HSE06 predicts that Mn on Zr's site in monoclinic ZrO2 (space group P21/c) (charge +2, spin 1/2, about C1 symmetry) (remark: the ground state is unsure; may be spin-contaminated) has a total spin population on the Mn atoms of 3.01 electrons, a total spin population on the O atoms of -2.10 electrons and a total spin population on the Zr atoms of 0.08 electrons.